r²SCAN+rVV10 run on amorphous Al2SiO5, reaction Al-O + H2 → Al-H + H-O of one molecule with one Al-O bond, at one 1.7 Å bond picked for a low transition state and for a low product, with the attacked Al bonded to 4 O, and the leaving O to 2 Al at an angle of 126° to the bond, before the molecule comes (remark: a learned potential made the glass) finished: Bader charge of the attacked Al = 2.48 e, Bader charge of the leaving O = -1.62 e
r²SCAN+rVV10 run on amorphous HfAl2O5, reaction Al-O + HCl → Al-Cl + H-O of one molecule with one Al-O bond, at one 1.8 Å bond picked for a low transition state and for a low product, with the attacked Al bonded to 4 O, and the leaving O to 3 Al at angles of 120° and 131° to the bond, in the product (remark: a learned potential made the glass; other bonds change too; the molecule falls apart with no barrier) finished: Bader charge of the attacked Al = 2.49 e, Bader charge of the leaving O = -1.51 e, Bader charge of the molecule's Cl = -0.83 e, Bader charge of the transferred H = 0.64 e